First-principles data

| compound | functional | result |
|---|---|---|
| Σ9(114) boundary in tungsten with oxygen occupying interstice 1 in a simulation cell 2 times the base size | r2SCAN (VASP, on a learned potential's structure, cutoff ev: 450, mesh ang: 32, semicore: True) | average segregation energy per defect -2.60 eV; grain boundary energy (GBE) 1.67 J m-2 |
| Σ19(331) boundary in rhodium with oxygen occupying interstitial position 1 | r2SCAN (VASP, on a learned potential's structure, coarse mesh) | average segregation energy per defect -1.53 eV |
| a (11-22) grain boundary in Ru with S in hole 1 and its roomy atom taken out and its tight atom taken out | PET-MAD (a learned potential, grain ang: 18, relaxed ang: 12) | average segregation energy per defect -1.02 eV; volume expansion per unit boundary area 1.14 Å |
| Σ9(221) grain boundary in Cu with C at interstitial sites 1 and 3, O at the loose substitutional site and S at the tight substitutional site | r2SCAN (our DFT code, on a learned potential's structure, coarse mesh) | average segregation energy per defect -0.62 eV; grain boundary energy (GBE) -1.22 J m-2 |
| Σ13(320) Mo GB (variant 2) with C_i in cavity 1 plus C_i in cavity 2 | PET-MAD (a learned potential) | average segregation energy per defect -2.16 eV; grain boundary energy (GBE) 0.0300 J m-2; volume expansion per unit boundary area 0.332 Å |
| Σ3(111) grain boundary in Mo with S at interstitial sites 1 and 3 | PET-MAD (a learned potential, grain ang: 16, relaxed ang: 11) | average segregation energy per defect -1.95 eV; volume expansion per unit boundary area 1.77 Å |
| Co Σ27(115) GB with Si segregated to the small-volume substitutional site | r2SCAN (VASP, cutoff ev: 450, grain ang: 13, mesh ang: 32, relaxed ang: 9) | average segregation energy per defect -0.25 eV |
| a (10-11) grain boundary in Ru with C in hole 1 and C in hole 3 | r2SCAN (VASP, on a learned potential's structure, cutoff ev: 450, mesh ang: 32, semicore: True) | average segregation energy per defect -0.44 eV; grain boundary energy (GBE) -0.46 J m-2 |
| Σ = 19 (331) rhodium grain boundary with a substitutional fluorine solute on the expanded site | r2SCAN (our DFT code, on a learned potential's structure, coarse mesh) | average segregation energy per defect -2.47 eV; grain boundary energy (GBE) -1.21 J m-2 |
| a (10-13) grain boundary in Ru with O in hole 1 | r2SCAN (our DFT code, on a learned potential's structure, mesh ang: 32) | average segregation energy per defect -0.81 eV; grain boundary energy (GBE) 0.24 J m-2 |
| P-doped Ir Σ3(112) grain boundary (interstitial site 1) | r2SCAN | average segregation energy per defect -1.54 eV; grain boundary energy (GBE) -0.42 J m-2; volume expansion per unit boundary area 0.786 Å; specific grain boundary resistance 0.681 fΩ m² |
| a Σ5(210) grain boundary in Rh with S in hole 1 | r2SCAN (VASP, on a learned potential's structure, cutoff ev: 450, grain ang: 14, mesh ang: 32, relaxed ang: 10, semicore: True) | average segregation energy per defect -2.00 eV |
| Ir Σ7(123) GB + Si_i (site 2) + C_i (site 3) | LDA (VASP, on a learned potential's structure, mesh ang: 32) | average segregation energy per defect -0.91 eV |
| Σ5(210) grain boundary in Cu with C at interstitial site 3 (2-fold supercell) | r2SCAN (VASP, on a learned potential's structure, cutoff ev: 450, grain ang: 13.5, mesh ang: 32, relaxed ang: 9) | average segregation energy per defect -0.84 eV; grain boundary energy (GBE) 0.54 J m-2 |
| Σ5(210) grain boundary in copper with one sulfur atom in interstitial position 1 and another replacing the host atom at the large-volume site | r2SCAN (VASP, on a learned potential's structure, mesh ang: 32) | average segregation energy per defect -1.41 eV |
| a Σ27(115) grain boundary in Cu with O for its roomy atom, in a 3-fold cell | PET-MAD (a learned potential, grain ang: 18, relaxed ang: 12) | average segregation energy per defect 0.0300 eV; volume expansion per unit boundary area 0.528 Å |